Crystal	Case	Functional	Remark	Energy relative to the polar Pca21 phase [meV per formula unit]
ZrO<sub>2</sub> in the antipolar Pbca phase with La substituting on 6.25% of cation sites and O-site vacancies on 1.56% (compensating) plus 3.12% (uncompensated) of O sites	no applied stress, one SQS realization with cell contents Zr<sub>30</sub>La<sub>2</sub>O<sub>61</sub>	HSE06 on r2SCAN+rVV10 geometries	not checked against measurements	-3.2